{"formula": "Zn3Se2S", "sg": "Cc, #9", "xc": "strained cells' levels (r²SCAN, without spin-orbit coupling)", "hole deformation potential Ξ_h [eV]": 2.1}
{"formula": "MgZnS2", "sg": "Pna21", "case": "temperature: 300, bands: hse06, carriers: holes, doping: 19", "xc": "strained cells' levels (r²SCAN, without spin-orbit coupling)", "hole deformation potential Ξ_h [eV]": 2.0}